gas-phase reaction InH2(OEt) → InH2 + OEt | PBE0-D3(BJ) | d_reactant(In-O), leaving ligand 1.989 Å | sum of Wiberg-Mayer bond orders to the leaving ligand 0.80 | relaxed force constant of the cleaved bond, before cleavage 287 N/m | Q_Bader(L), L = leaving ligand, reactant geometry -0.66 e | unrelaxed electronic dissociation energy 339 kJ mol⁻¹
gas-phase reaction In(OEt) → In + OEt | PBE0-D3(BJ) | d_reactant(In-O), leaving ligand 2.012 Å | sum of Wiberg-Mayer bond orders to the leaving ligand 0.87 | relaxed force constant of the cleaved bond, before cleavage 215 N/m | Q_Bader(L), L = leaving ligand, reactant geometry -0.70 e | unrelaxed electronic dissociation energy 346 kJ mol⁻¹
gas-phase reaction In(acac)3 → In(acac)2 + acac, acac: acetylacetonato | PBE0-D3(BJ) | d_reactant(In-O), leaving ligand 2.139 Å | sum of Wiberg-Mayer bond orders to the leaving ligand 0.80 | Q_Bader(L), L = leaving ligand, reactant geometry -0.70 e | unrelaxed electronic dissociation energy 433 kJ mol⁻¹
gas-phase reaction InCl2(OtBu) → InCl2 + OtBu | PBE0-D3(BJ) | d_reactant(In-O), leaving ligand 1.958 Å | sum of Wiberg-Mayer bond orders to the leaving ligand 0.82 | relaxed force constant of the cleaved bond, before cleavage 313 N/m | Q_Bader(L), L = leaving ligand, reactant geometry -0.56 e | unrelaxed electronic dissociation energy 291 kJ mol⁻¹
gas-phase reaction InF3(OMe2) → InF3 + Me2O | PBE0-D3(BJ) | d_reactant(In-O), leaving ligand 2.218 Å | sum of Wiberg-Mayer bond orders to the leaving ligand 0.31 | relaxed force constant of the cleaved bond, before cleavage 100 N/m | Q_Bader(L), L = leaving ligand, reactant geometry 0.10 e | unrelaxed electronic dissociation energy 127 kJ mol⁻¹
the gas-phase reaction In(OtBu)3 → In(OtBu)2 + OtBu | PBE0-D3(BJ) | d_reactant(In-O), leaving ligand 1.980 Å | sum of Wiberg-Mayer bond orders to the leaving ligand 0.78 | relaxed force constant of the cleaved bond, before cleavage 287 N/m | Q_Bader(L), L = leaving ligand, reactant geometry -0.60 e | unrelaxed electronic dissociation energy 309 kJ mol⁻¹
gas-phase reaction InMe2(acac) → InMe2 + acac, acac: acetylacetonato | PBE0-D3(BJ) | d_reactant(In-O), leaving ligand 2.169 Å | sum of Wiberg-Mayer bond orders to the leaving ligand 0.82 | Q_Bader(L), L = leaving ligand, reactant geometry -0.73 e | unrelaxed electronic dissociation energy 471 kJ mol⁻¹
the gas-phase reaction In(OiPr)3 → In(OiPr)2 + OiPr | PBE0-D3(BJ) | d_reactant(In-O), leaving ligand 1.983 Å | sum of Wiberg-Mayer bond orders to the leaving ligand 0.78 | relaxed force constant of the cleaved bond, before cleavage 283 N/m | Q_Bader(L), L = leaving ligand, reactant geometry -0.60 e | unrelaxed electronic dissociation energy 305 kJ mol⁻¹